Computed values

CCSD(T)//ωB97X-D3(BJ) predicts that gas-phase negative ion formation via e⁻ + IrOCl → IrO⁻ + Cl (remark: not checked against measurements; some of this molecule's thresholds have a large triples correction; spin-contaminated) has a 0 K thermochemical threshold energy of 2.13 eV.